compound & theory & remark & reaction energy (each species adsorbed separately) [eV] \\
\hline
step in which adsorbed CH2CHCHCO and adsorbed O react to give adsorbed CHCHCHCO and adsorbed OH on Ru(0001) & rev-vdW-DF2 & not checked against measurements & 0.35 \\
decomposition of surface-bound COOH to surface-bound CO2 and hydrogen adatom on Co(0001) & RPBE//rev-vdW-DF2 & not checked against measurements & -0.69 \\